La-Al-Sn compound La₁₂Al₅Sn in Immm by DFT (r2SCAN) -> first-neighbor distance r(Al–Al) 2.65 Å, nearest-neighbour La–Al distance 3.16 Å, nearest-neighbour La–Sn distance 3.56 Å